Simulation summary

formula & space group & system & theory & remark & surface formation energy [J/m²] \\
\hline
CoNi$_3$ & #187 & (11$\bar{2}$0) face, 7.4 Å slab & HSEsol & doubtful: it includes the strain energy of another functional's geometry & 1.92 \\
BIr$_2$Zn$_2$ & #127 & (100) face, 8.5 Å slab & r²SCAN+SOC & doubtful: it includes the strain energy of another functional's geometry & 2.46 \\